When Pt3Ir6Ca2B6 (space group #191) is calculated with r2SCAN, the formation energy is -0.52 eV/atom.
We ran r²SCAN+U on CrGdO4 (space group #88) and found that its formation energy is -2.74 eV/atom.